V_O in a-Ga2O3, 180-atom supercell, sample 1 by HISS + transition-state theory with r2SCAN prefactors (remark: a learned potential made the glass; not checked against measurements) → diffusion activation energy of the defect (charge state +2, 100–400 °C) 2.20 eV, log10 D0 (cm²/s), q = +2, 100–400 °C -0.1
H_i in low-density a-InGaZnO4 (ρ = 4.75 g/cm³), 168-atom supercell, sample 4 by DD-PBE0 + transition-state theory with r2SCAN prefactors (remark: a learned potential made the glass; the activation energy is too high, to judge by measurements) → diffusion activation energy of the defect (charge state +1, 100–400 °C) 1.09 eV, log10 D0 (cm²/s), q = +1, 100–400 °C -1.7
H interstitial in an amorphous Ga-Zn mixed oxide (Ga:Zn = 5:1 by moles of metal), 174-atom supercell, sample 2 by HSE06 (relaxed in HSE06) + transition-state theory with r2SCAN prefactors (remark: a learned potential made the glass; the activation energy is too high, to judge by measurements) → diffusion activation energy of the defect (charge state +1, 100–400 °C) 0.73 eV
H interstitial in an amorphous In-Mg mixed oxide (In:Mg = 5:1 by moles of metal), 145-atom supercell, sample 3 by HISS + transition-state theory with r2SCAN prefactors (remark: a learned potential made the glass; the activation energy is too high, to judge by measurements on In-Ga-Zn oxides) → diffusion activation energy of the defect (charge state +1, 100–400 °C) 1.45 eV, log10 D0 (cm²/s), q = +1, 100–400 °C -1.1
H interstitial in an amorphous In-Zn mixed oxide (In:Zn = 2:1 by moles of metal), 168-atom supercell, sample 4 by HSE06 + transition-state theory with r2SCAN prefactors (remark: a learned potential made the glass; the activation energy is too high, to judge by measurements) → diffusion activation energy of the defect (charge state +1, 100–400 °C) 1.13 eV, log10 D0 (cm²/s), q = +1, 100–400 °C -2.2